With r2SCAN meta-GGA, we obtain for KVO2(SeO4)·H2O (space group P21/c, monoclinic) a b-axis electron effective mass of 2.7 m₀, an electron mass 4° off the c-axis of 4.2 m₀ and a m_e* at 4° from the (100) plane normal of 12 m₀.